{"formula": "rhombohedral Zn7S4Se3", "sg": "R3m", "case": "14% unlike-species pairs, R3m ordering", "xc": "PET-MAD-S 1.6 (machine-learned potential)", "formation energy [eV/atom]": -0.9}
{"formula": "trigonal Zn5HgSe5Te", "sg": "P3m1", "xc": "LDA", "formation energy [eV/atom]": -0.5}
{"formula": "α-SnO", "sg": "P4/nmm", "xc": "PBE+D3(BJ)", "formation energy [eV/atom]": -1.4, "measured": "formation enthalpy -68.4 kcal/mol (single crystal, 298 K)"}
{"formula": "orthorhombic Mn2PdCo", "sg": "Pmmm", "xc": "r2SCAN", "remark": "not the ground state; doubtful: it includes the strain energy of another functional's geometry", "formation energy [eV/atom]": 0.2}
{"formula": "monoclinic LiCoF4", "sg": "P21/c", "case": "moments aligned ferromagnetically", "xc": "PBEsol", "remark": "doubtful: it includes the strain energy of another functional's geometry", "formation energy [eV/atom]": -2.1}
{"formula": "tetragonal ordered Sr0.5Ca0.5ZrO3", "sg": "P4/mmm", "xc": "RPBE", "remark": "doubtful: it includes the strain energy of another functional's geometry", "formation energy [eV/atom]": -3.0}
{"formula": "rhombohedral ordered SrS0.5Te0.5", "sg": "R-3m", "xc": "PBEsol", "formation energy [eV/atom]": -1.9}
{"formula": "rhombohedral CuInAsCl", "sg": "R3m", "xc": "PBE+D3(BJ)", "formation energy [eV/atom]": -0.1}
{"formula": "orthorhombic LaLuAl2O6", "sg": "Imm2", "xc": "PBEsol", "formation energy [eV/atom]": -3.4}
{"formula": "trigonal LaScO3", "sg": "P3m1", "xc": "r2SCAN", "remark": "doubtful: it includes the strain energy of another functional's geometry", "formation energy [eV/atom]": -3.6}
{"formula": "tetragonal GeIn2S2Te2", "sg": "I-4m2", "xc": "PBE", "remark": "doubtful: it includes the strain energy of another functional's geometry", "formation energy [eV/atom]": -0.2}
{"formula": "monoclinic ordered IrSi0.25Ge0.75", "sg": "Pm", "xc": "WC", "remark": "doubtful: it includes the strain energy of another functional's geometry", "formation energy [eV/atom]": -0.4}